When the reaction AlMe3 → AlMe2* + Me* (AlMe3 = trimethylaluminium) at a full inhibitor layer of acetic acid (bound by AcOH → C2H3O2* + ½ H2; 7.6 per nm²) on bare (0001) face of ruthenium (1.57 nm² supercell, gas pressure 10 Pa) is calculated with transition-state theory on r2SCAN+rVV10 (remark: not checked against measurements; from a constrained structure, not a true saddle; the final products' energy is unknown; the inhibitors move aside, over an unknown barrier; with estimated vibrations), the common logarithm of the net per-site reaction rate in s⁻¹ at 150 °C, competition from other reactions ignored is -30.2, the common logarithm of the net per-site reaction rate in s⁻¹ at 250 °C, competition from other reactions ignored is -24.7 and the common logarithm of the net per-site reaction rate in s⁻¹ at 350 °C, competition from other reactions ignored is -20.9.
We ran transition-state theory on rev-vdW-DF2//r2SCAN+rVV10 on the reaction O-H* + Hf(OtBu)4 → O-Hf(OtBu)3* + tBuOH (Hf(OtBu)4 = tetrakis(tert-butoxo)hafnium) at a full inhibitor layer of acetic acid (bound by AcOH + OH* → C2H3O2* + H2O; 3.4 per nm²), less one molecule per cell, on a-SiO2 (4.1 OH/nm²) (1.45 nm² supercell, gas pressure 10 Pa) (remark: not checked against measurements; an unconfirmed saddle; one patch of a glass that a learned potential made; the slab has a lower form; with estimated vibrations) and found that its k_B T² d ln k/dT for the reaction from the adsorbed state at 250 °C is 0.36 eV, its common logarithm of the forward reaction rate coefficient (per second, from the adsorbed state) at 250 °C is 9.6, its log10 of the reverse rate constant in s⁻¹ at 250 °C is 8.1 and its log10 of the reaction probability per impingement at T = 250 °C is -5.0.